In experiments on Mg2Si (Fm-3m), the shear modulus is 47.6 GPa (Voigt average from measured stiffnesses), the Young's modulus is 120 GPa (antifluorite), the C11 is 121 GPa (300 K), the C12 is 22 GPa, the C44 is 46.4 GPa (300 K) and the Poisson's ratio is 0.18. Within LDA, antifluorite Mg2Si is found to have a Voigt–Reuss–Hill shear modulus of 47.52 GPa, a Hill Young's modulus EH of 112.5 GPa, a C11 of 122.6 GPa, a C12 of 27.76 GPa, a C44 of 47.57 GPa and a Poisson's ratio νH in the Hill approximation of 0.184.
Ru2CuAl (Fm-3m) was studied in PET-MAD-S 1.6 (machine-learned potential), where its Voigt–Reuss–Hill shear modulus equals 83.84 GPa, its Hill Young's modulus EH equals 221.9 GPa, its C11 equals 364.4 GPa, its C12 equals 79.36 GPa, its C13 equals 184.4 GPa and its C33 equals 257.9 GPa.